{"compound": "Ca4Pd2AgAu", "space_group": "#166", "method": "r²SCAN", "nearest neighbours (Ca–Au) [Å]": 3.05, "nearest neighbours (Ca–Pd) [Å]": 3.06, "nearest neighbours (Ca–Ag) [Å]": 3.11}